Simulation summary

According to HSE06, the (100) surface plane of Ru$_{2}$NiCuAl$_{4}$ (I4mm, no. 107) (10.0 Å thin film) has a vacuum work function of 4.94 eV.
At the PBEsol level, the (110) surface plane of Ru$_{3}$Pt$_{5}$ (P4/mmm, no. 123) (9.6 Å thin film) shows a vacuum work function of 5.47 eV.
At the r²SCAN level, the (11-20) surface of Zr2TaC2N (P3m1) (9.7 Å film) shows a vacuum work function of 3.10 eV.
According to HISS, the (100) surface plane of FeIr$_{2}$Pt (I$\bar{4}$m2, no. 119) (3.8 Å thin film) (remark: doubtful) has a vacuum work function of 5.03 eV.
According to PBEsol, the (100) surface of Mg2LaPd2 (I4/mmm) (10.3 Å film) has a vacuum work function of 3.55 eV.
According to r²SCAN, the (100) surface plane of Pt$_{5}$Cu$_{2}$Ga (Pbam, no. 55) (5.4 Å thin film) has a vacuum work function of 5.09 eV.
At the r²SCAN level, the (110) surface plane of LaY$_{5}$Al$_{4}$ (P4/mmm, no. 123) (7.5 Å thin film) (remark: doubtful: the cell's symmetry or starting geometry may have kept it from a lower structure) shows a vacuum work function of 3.38 eV.
According to r²SCAN, the (10-10) surface of Zr3RhNi2Ga3 (P-62m) (17.9 Å film) has a vacuum work function of 3.98 eV.
At the r²SCAN+D3(BJ)-ATM level, the (100) surface plane of LaPdGe$_{2}$Si (I4mm, no. 107) (11.1 Å thin film) shows a vacuum work function of 3.91 eV.
At the LDA level, the (110) surface of Ti2Ni (Cmcm) (8.5 Å film) shows a vacuum work function of 4.08 eV.
According to HSEsol, a sheet of W2SnTe2S2Se2 (remark: doubtful: this k-mesh is coarse for a metal) has a vacuum work function of 5.07 eV.
According to HSE12s, the (11-20) surface of YSc2S3 (P-3m1) (3.7 Å film) has a vacuum work function of 2.82 eV.